Simulation summary

The (100) surface plane of AuGa (Pnma) (9.1 Å slab) was studied in r²SCAN (remark: doubtful), where its density of states within about 0.2 eV of the Fermi energy equals 0.341 states/eV per atom.